| Compound | Space group | Functional | Spontaneous polarisation [μC/cm²] |
|---|---|---|---|
| SmFeO₃ | No. 161 | r2SCAN, at 0 K, by one route | 37.4 |